DFT results

When the elementary step HF* → F* + H* on the Si-terminated (011) facet of IrSi (indexed in the cell with b < a < c) is calculated with rev-vdW-DF2, the F–H distance in the transition state, breaking bond is 1.08 Å, the imaginary frequency of the transition state (magnitude, rigid slab) is 348 cm^-1, the net Bader charge of the adsorbate at the transition state is -0.22 e and the zero-point energy contribution to the forward activation barrier is -0.07 eV.
We ran rev-vdW-DF2 on the reaction HF* → F* + H* on Si/Ti-terminated C54-TiSi2(131) (axes a < b < c) and found that its F–H distance in the transition state, breaking bond is 1.09 Å, its imaginary frequency of the transition state (magnitude, rigid slab) is 227 cm^-1, its net Bader charge of the adsorbate at the transition state is -0.28 e and its zero-point energy contribution to the forward activation barrier is -0.06 eV.